Calculated properties

formula  theory  minimum pitch between two waveguides at 633 nm [nm]
scheelite-type BaWO4  MPB, on r2SCAN with the gap of HSE06  1334